CaTa2NbO6 (Immm) | r2SCAN | density: 8.12 g/cc | energy relative to competing phases: 25 meV per atom | cohesive energy E<sub>c</sub>: 7.08 eV atom⁻¹ | density of states at the Fermi energy: 0.10 per eV per atom
ZnCr<sub>2</sub>TeSe<sub>3</sub> (R-3m, #166) | r2SCAN | V/N: 22.2 Å^3/atom
Sc<sub>2</sub>Pt<sub>3</sub>Zn (P4/nmm, #129) | r2SCAN | E<sub>f</sub>: -1.10 eV atom⁻¹
GeBrF3 (Cmc21) | rev-vdW-DF2 | V/N: 21.8 Å^3/atom